Task: estimate the r2SCAN result for N on O's site in a stack of amorphous HfO2 between Ru(0001) electrodes (4.9 Å from the electrode's outer plane at interface 1, in the amorphous HfO2, at a site bonded to 3 Hf, 10.5×10¹³ per cm²) (remark: one site in one model; includes a wider rearrangement of the stack; not checked against measurements).
Answer: E_f at the electrode's E_F (N2 and O2 molecule references) 3.76 eV